DFT results

| compound | symmetry | system | method | remark | result |
|---|---|---|---|---|---|
| amorphous form of Ga2O3 | - | O atom (bonded to 3 Ga; 3.09 Å from the defect) at an O vacancy (charge 0; the missing O was bonded to 3 Ga; nearest metals Ga at 1.6 Å, Ga at 1.6 Å, Ga at 2.7 Å, Ga at 3.1 Å and Ga at 3.6 Å) | HSE06 on r2SCAN geometries | such values missed their lab check; a learned potential made the glass | nuclear quadrupole coupling constant C_Q of ¹⁷O 5.22 MHz |
| α-cristobalite SiO2(101) with 4.9 Q3 silanols (single Si-OH) per nm² | - | reaction O-Ru(C5H5)* + N2H4 → O-Ru(NHNH2)* + CpH (co-reactant's ligand exchange; following O-H* + RuCp2 → O-Ru(C5H5)* + CpH; the grafted Ru is bonded to one O and one OH of the surface), 1.63 nm² supercell | ωB97M-V//r2SCAN+rVV10 | r2SCAN+rVV10 missed its lab check on barriers; a spin crossing wasn't calculated | E_a, largest rise from a local minimum to a saddle point 1.78 eV; relative energy of the transition state (zero = separated reactants) 0.29 eV |
| a bilayer of ZrSSe (S-Zr-Se from the bottom) in AbC BcA stacking | - | sites lettered from the bottom, anions in capitals | LDA | not checked against measurements | valence band maximum with respect to the top-surface vacuum level -5.936 eV; CBM vs. vacuum (top surface) -5.664 eV |
| otherwise H-covered Ge(001)-2×1 | - | reaction Cl* + H* → HCl(g) (recombinative desorption) at neighbouring atoms of two dimers in one row (Ge-Cl and Sn-H), 2.56 nm² cell | RPBE//r2SCAN+rVV10 | not checked against measurements | reaction energy to the separated products 1.24 eV |
| NH3 adsorbed on Al-terminated D023-ZrAl3(110) | - | - | RPBE//rev-vdW-DF2 | the same calculation in rev-vdW-DF2 missed its lab check | surface binding energy of the adsorbate, E_b (negative if bound) -0.61 eV |
| bare Cu(100) surface | - | band of the symmetric Si-C stretch of CH3 bonded to Si (one mode per cell) at the reacting site after the step SiMe3(NMe2) → SiMe3* + NMe2*, 1.0 nm² surface cell | rev-vdW-DF2 | such values missed their lab check in r2SCAN+rVV10; the product may have lower forms | harmonic frequency 585 1/cm |
| 4H-SiC | P63mc | Cl on C's site next to Ti on Si's site, 4H polytype, charge +2, spin 1/2, on the quasi-cubic site of C and the quasi-cubic site of Si, about Cs symmetry, nucleus: Ti with 4 C at 1.96 to 2.34 Å, 1 Cl at 2.42 Å and 1 Si at 2.62 Å, part of the defect and with the most spin | PBEsol on HSE06 geometries | transition-metal guests' couplings missed their lab check; much of the isotropic part may be the PAW potential's error; the orbital term is left out, and may be large | isotropic part of the ⁴⁷Ti hyperfine tensor 21.8 MHz |
| HfO2 | - | recoiling O atom, monoclinic baddeleyite lattice (a < b < c, β = 99°), recoil atom with 3-fold Hf coordination, simulation box of 192 atoms at 0 K, initial velocity roughly 3° from [100] and 34° from the vector to a bonded neighbor, along a line passing 1.1 Å from the O atom 2.8 Å in front | r2SCAN molecular dynamics | this method missed its lab check in oxides | threshold displacement energy for any permanent damage 26.0 eV; displacement threshold energy E_d for creating a Frenkel pair of any atom 26.0 eV |
| amorphous In-Ga oxide (In:Ga = 1:2) | - | O atom (bonded to 1 In and 1 Ga; 2.88 Å from the defect) at interstitial H (charge -1; as H on metal; nearest metals Ga at 1.6 Å, In at 1.9 Å, Ga at 2.9 Å, Ga at 3.3 Å and In at 3.6 Å) | r²SCAN | not checked against measurements; a learned potential made the glass; usually not the lowest form at this charge; without the cell's charged background, about 0.2 eV higher per unit of positive charge; with the core hole its sign may differ | initial-state contribution to the O 1s binding energy shift from the average over O atoms in the defect-free film -0.89 eV; change in the atom's initial-state O 1s binding energy on introducing the defect 0.07 eV |
| zinc blende GaSb | F-43m, cubic | v_Sb defect, total spin moment of 0 μB in the +1 charge state and 1 μB in the 0 charge state | r²SCAN | one charge is never the lowest (negative U); such values missed their lab check | reorganisation energy λ for q = +1, starting at the q = 0 equilibrium geometry 0.32 eV; reorganisation energy λ for q = 0, starting at the q = +1 equilibrium geometry 0.31 eV |
| pristine Ru(0001) | - | O atom (bonded to C, and to Ru of the surface; one of 2 alike) of intact adsorbed Co(CO)3(NO), adsorbed at a surface density of 0.99 × 10¹⁴ per cm² | RPBE ΔSCF on r2SCAN+rVV10 geometries | its lab check passed, but had no case like this; partly dissociated, with a bond stretched by over 18% | BE(O 1s) relative to the Fermi edge with single-line experimental calibration 531.03 eV |
| SiF(CH3)2(N(CH3)2) + HF → SiF2(CH3)(N(CH3)2) + CH4 (gas phase) | - | - | PBE0-D3(BJ)//ωB97X-D3(BJ) | the same calculation in ωB97M-V missed its lab check on activation energies | enthalpy of activation at 298 K (singlet pathway, from separated reactants) 111.9 kJ/mol |